DFT-PBEsol predicts that a neutral Ir-site vacancy (VIr) (10-fold site) in Y4Ir4Ga [C2/m] (27-atom cell) has a density of states within about 0.4 eV of the Fermi energy of 0.597 states/eV per atom.
r2SCAN+D3(BJ) predicts that a sheet of InBr3 [C2/m] (3 layers) has a calculated minimum direct band gap of 3.345 eV.
DFT-PBEsol predicts that BeCd2SeTe2 [Imm2] has a reciprocal of the direction-averaged inverse hole effective mass of 0.192 m₀, a G_VRH of 18.62 GPa, a Hill-averaged Young's modulus of 49.72 GPa, a Poisson's ratio (Voigt–Reuss–Hill average) of 0.335 and a polycrystalline P-wave velocity of 3.645 km/s.
hybrid DFT (HSE06) predicts that a neutral W-on-Co antisite (site 1 of 4) in Nb2WCo9 [P4/mmm] (48-atom cell) has a density of states within about 0.4 eV of the Fermi energy of 0.461 states/eV per atom.
DFT-PBEsol gives HfTa2Al2 [P4/mbm] a calculated VBM–CBM gap of 0.0 eV.
DFT-PBEsol gives a neutral H-site vacancy (VH) in a sheet of H2Cd2O3 (28-atom cell, from the pure elements) an energy of formation of 2.6 eV.
hybrid DFT (HSE06) predicts that AgBiSnS4 [Imma] has a calculated width of the largest electronic gap close to EF of 0.936 eV and a calculated occupied-unoccupied gap of 0.936 eV.
DFT-PBEsol gives a Sn dopant on a Si site (SnSi) in a sheet of SiTe2 (1 in 8) a valence band maximum below the vacuum level of 5.0 eV.